Simulation summary

SrScAgSeTe2 [Cmcm], (010) surface, 14.1 Å film
functional: DFT-PBEsol
ionization energy: 3.0 eV

ReAl12 [Im-3]
functional: hybrid DFT (HSE06)
density of states within about 0.4 eV of the Fermi level: 0.195 states/eV per atom